Computed values

PET-OMat-S (machine-learned potential) predicts that TiGaAs (space group P4/nmm, tetragonal) has a mean atomic volume of 17.2 Å^3/atom. optB88-vdW gives HfZrTiN3 (space group P6_3mc, hexagonal) (remark: doubtful: it includes the strain energy of another functional's geometry) a ΔEf of -1.93 eV per atom. HSE gives CaPd2Sn (space group R-3m, rhombohedral) (remark: without LO-TO splitting) a maximum zone-center phonon frequency (no LO-TO splitting) of 215 1/cm. PET-OMAD-S (machine-learned potential) predicts that Li2PbGeS4 (space group I-42m, tetragonal) has a mean atomic volume of 20.3 Å^3/atom. r²SCAN gives Zn4Cu (space group I4/mmm, tetragonal) (remark: without LO-TO splitting) a maximum zone-center phonon frequency (no LO-TO splitting) of 202 1/cm. r²SCAN predicts that Ti2W (space group I4/mmm, tetragonal) (-1.5% (001) biaxial strain) has a mean atomic volume of 16.4 Å^3/atom. GGA-PBEsol predicts that HgZnC4N4S4 (space group I-4, tetragonal) has a ΔEf of 0.14 eV per atom. r²SCAN gives Si5CGe4 (space group I-4m2, tetragonal) (+3.6% [110]/[001] shear strain) an electronic density of states near the Fermi level (within about 0.2 eV) of 0.028 states/eV per atom, a total energy per atom referenced to zero strain of 6.309 meV/atom and a shearing stress of 3.000 GPa. HSE03 gives Ba3Ca3Bi2SbH3 (space group R32, rhombohedral) a calculated E_gap of 1.08 eV. HSE gives Y3CuAl3Sn2 (space group P-62m) a calculated E_gap of 0.00 eV. HSE gives CMo2 (space group P-3m1, trigonal) (+0.75% (10-10) biaxial strain) a lowest ω_opt(Γ) (< 0 if imaginary) of 195.9 1/cm. SCAN+rVV10 predicts that W2HfSi2C5 (space group P3m1, trigonal) has a mean atomic volume of 12.3 Å^3/atom. PBEsol+DMFT gives CaTiIrIn (space group F-43m) a max. long-lived d moment (PM state) of 0.000 μ_B and a largest instantaneous d-shell magnetic moment of 1.669 μ_B. GGA-PBEsol gives Ca2Rh2Ag (space group Immm, orthorhombic) a lowest ω_opt(Γ) (< 0 if imaginary) of 76.44 1/cm. LDA predicts that V3B4 (space group Immm) has an electronic density of states near the Fermi level (within about 0.2 eV) of 0.418 states/eV per atom. r²SCAN gives Mg2CdZnTe4 (space group P-4m2, tetragonal) (pressurized to 6 GPa) a mean atomic volume of 29.3 Å^3/atom. GGA-PBEsol gives Ta4AlW5 (space group P4/mmm) (remark: without LO-TO splitting) a maximum zone-center phonon frequency (no LO-TO splitting) of 347 1/cm. PET-MAD-S 1.6 (machine-learned potential) predicts that Rb2PdF3Cl (space group Amm2) has a mean atomic volume of 22.2 Å^3/atom. GGA-PBEsol gives Mg2Pt6C (space group Fm-3m, cubic) a ΔEf of -0.45 eV per atom. LDA predicts that SnTi2S6 (space group C2/m, monoclinic) (using the SnTi2Se6 cell parameters) has a calculated lowest direct band-gap energy E_dir of 0.828 eV. MACE-MPA-0 (machine-learned potential) predicts that InAl4P4As (space group R3m, rhombohedral) has a compression modulus of 88 GPa. GGA-PBEsol predicts that CaAlF6 (space group Fm-3m, cubic) has a VRH Poisson's ratio of 0.350. r2SCAN+rVV10 predicts that AgCuAu2 (space group Pmm2, orthorhombic) has a ΔEf of -0.01 eV per atom. HSE gives WV2SiC4 (space group P3m1, trigonal) a ΔEf of 0.14 eV per atom. r²SCAN predicts that K2YO6Br (space group Fm-3m) has a conduction-band effective mass of 0.57 m0. LDA predicts that Zn2NH (space group R-3m, rhombohedral) has a lowest ω_opt(Γ) (< 0 if imaginary) of -612.8 1/cm. r2SCAN50 predicts that Cs4Au2BiSb (space group Amm2, orthorhombic) has a calculated lowest direct band-gap energy E_dir of 3.492 eV. HSE predicts that K2Mg3PbP4 (space group C222) has a calculated E_gap of 1.03 eV. PET-OMat-S (machine-learned potential) gives SnO2 (space group C2/m, monoclinic) a lowest ω_opt(Γ) (< 0 if imaginary) of 111.5 1/cm. r²SCAN predicts that KRbMgZn2Se4 (space group Cm) has a calculated E_gap of 2.51 eV. GGA-PBEsol gives Ti4Pt4Si3Ge (space group P-43m, cubic) a hole effective mass (harmonic mean over directions) of 0.726 m0, a polycrystalline shear modulus in the Voigt-Reuss-Hill approximation of 71.53 GPa, a polycrystalline Young's modulus (Hill) of 189.2 GPa, a highest Gamma-point phonon wavenumber of the calculated cell of 362.8 1/cm, a ΔH_mix relative to TiPtGe (F-43m) and TiPtSi (F-43m) of -0.779 meV/atom and a VRH Poisson's ratio of 0.322. GGA-PBEsol gives LaAuAl5 (space group P4/mmm, tetragonal) an elastic modulus C33 of 164.8 GPa, an elastic modulus C44 of 41.10 GPa, a VRH Poisson's ratio of 0.243, a polycrystalline longitudinal sound velocity of 5.129 km/s, a S-wave velocity of the polycrystalline material of 2.987 km/s and a Debye temperature ΘD from the average sound velocity of 364.6 K.